Calculated properties

Formula, Symmetry, System, Theory, Remark, Result, observed
W5Al3, P4/mmm, -, "r2SCAN, with independent particles", -, extinction coefficient k of the film at 248 nm 2.83; thin-film refractive index (n) at λ = 248 nm 2.41, -
BaCu10O6, P42212, -, r2SCAN+U, -, formation energy from the elements -0.83 eV per atom, -
Ga2O, P-3m1, -, r²SCAN, -, density ρ 5.46 g/cm3; cohesive energy Ec 3.48 eV per atom; electronic density of states at the Fermi level N(EF) 0.156 per eV per atom, Ga2O (phase not stated): density 4.77 g/cm³
CoNi3Ge3Sb9, R-3, -, r²SCAN, -, formation energy from the elements -0.10 eV per atom, -
Mg3As2I12, P-3, -, r2SCAN with independent particles and HSE06's gap, -, constringence 9.9; polarization-dependent absorption edge shift 0.03 eV; independent-particle electronic dielectric constant 4.43; photovoltaic efficiency limit for an absorber thickness of 500 nm 2.1 %; optical absorption coefficient α at 589 nm 0.00 per μm, -
Y4TaN5, I4/m, -, r²SCAN, -, density ρ 7.46 g/cm3; energy above the convex hull of competing phases 74 meV/atom; cohesive energy Ec 6.60 eV per atom; electronic density of states at the Fermi level N(EF) 0.23 per eV per atom, -
Nb6PtAs, Pm-3, -, r2SCAN+rVV10, the magnetic order is undecided, maximum local magnetic moment 0.16 μ_B; Js 0.12 T; magnitude of the spin polarisation of the Fermi-level density of states 11 %; ferromagnetic stabilization energy relative to the lowest competing magnetic order 2 meV per magnetic atom, -
InSiAsSe, R3m, -, r2SCAN+rVV10, -, formation energy from the elements -0.30 eV per atom, -
RaNd2BeO5, I4/mcm, -, r²SCAN, 4f levels left out, theoretical band-gap energy 3.77 eV, -
Ca2Ga2O5, Ima2, (010)-oriented surface, r²SCAN, -, ionization potential 6.23 eV, -
MgTiB4, Pmmm, (031)-oriented surface, r²SCAN, -, specific surface energy 2.50 J m-2, -
TlGeS, P-3m1, -, r2SCAN+rVV10, -, density ρ 6.24 g/cm3; energy above the convex hull of competing phases 89 meV/atom; cohesive energy Ec 3.45 eV per atom, -